DFT results

## Ga3InS4 (#156)
PBE+D3(BJ) results
mass density: 4.118 g cm⁻³
mean nearest-neighbour (NN) spacing: 2.401 Å
cell length a: 3.666 Å
c-axis length: 15.67 Å
average of the 3 shortest interatomic distances from the S site: 2.401 Å

## Al2Ga2PAs3 (R3m)
DFT (PBEsol) results
mass density: 4.207 g cm⁻³
mean nearest-neighbour (NN) spacing: 2.420 Å
cell length a: 3.973 Å
c-axis length: 38.90 Å
average of the 4 shortest interatomic distances from the Al site: 2.423 Å

## FePt (P-6m2)
DFT (PBE) results
mass density: 14.76 g cm⁻³
mean nearest-neighbour (NN) spacing: 2.696 Å
cell length a: 2.730 Å
c-axis length: 4.375 Å
average of the 12 shortest interatomic distances from the Pt site: 2.713 Å
expt.: FePt (tetraferroplatinum, tetragonal, P4/mmm): density = 15.16 g/cm³

## BiFeCaSrO6 (#216)
DFT (PBEsol) results
remark: not the ground state
mass density: 6.189 g cm⁻³
mean nearest-neighbour (NN) spacing: 2.090 Å
cell length a: 8.064 Å
average of the 6 shortest interatomic distances from the Bi site: 2.172 Å

## CoI2 (#164)
rev-vdW-DF2 results
mass density: 6.485 g cm⁻³
mean nearest-neighbour (NN) spacing: 2.652 Å
cell length a: 3.848 Å
c-axis length: 6.244 Å
average of the 3 shortest interatomic distances from the I site: 2.652 Å
expt.: density = 5.68 g/cm³ (288 to 298 K), a = 3.96, c = 6.65 Å (CdI2 type)

## GeSSe (P3m1)
PBE+D3(BJ) results
mass density: 4.894 g cm⁻³
mean nearest-neighbour (NN) spacing: 2.480 Å
cell length a: 3.505 Å
c-axis length: 5.858 Å
average of the 6 shortest interatomic distances from the Ge site: 2.495 Å
expt.: GeSSe (β): density = 3.6 g/cm³ (after shock compression)

## antifluorite Na2Te
DFT (PBE) results
mass density: 2.934 g cm⁻³
mean nearest-neighbour (NN) spacing: 3.172 Å
cell length a: 7.325 Å
shortest Na–X distance (X any atom): 3.172 Å
expt.: density = 2.93 g/cm³ (fluorite, X-ray), a = 7.31 Å (fluorite, X-ray diffraction)

## GaInSb2 (#166)
DFT (PBE) results
mass density: 6.664 g cm⁻³
mean nearest-neighbour (NN) spacing: 2.945 Å
cell length a: 4.189 Å
c-axis length: 21.05 Å
average of the 6 shortest interatomic distances from the Sb site: 2.991 Å

## TaAlO4 (#119)
DFT (PBE) results
mass density: 6.394 g cm⁻³
mean nearest-neighbour (NN) spacing: 1.951 Å
cell length a: 3.838 Å
c-axis length: 9.586 Å
average of the 6 shortest interatomic distances from the Al site: 1.952 Å
expt.: TaAlO4 (alumotantite, Pbcn): density = 7.47 g/cm³

## Al2ZnSe4 (#39)
DFT (PBE) results
mass density: 4.146 g cm⁻³
mean nearest-neighbour (NN) spacing: 2.414 Å
cell length a: 7.967 Å
lattice parameter b: 7.945 Å
c-axis length: 11.01 Å
expt.: Al2ZnSe4 (chalcopyrite type, I-4): density = 4.37 g/cm³

## 4H-ZnS, initial structure: P63mc
DFT (PBEsol) results
mass density: 4.216 g cm⁻³
mean nearest-neighbour (NN) spacing: 2.318 Å
cell length a: 3.783 Å
c-axis length: 12.39 Å
shortest Zn–X distance (X any atom): 2.317 Å
expt.: a = 3.82, c = 12.48 Å (4H); ZnS (hexagonal, P63mc): density = 4.089 g/cm³ (single crystal, 298 K)

## Mo3Ag (#123)
DFT (PBEsol) results
mass density: 10.43 g cm⁻³
mean nearest-neighbour (NN) spacing: 2.710 Å
cell length a: 3.271 Å
c-axis length: 5.887 Å
average of the 8 shortest interatomic distances from the Ag site: 2.812 Å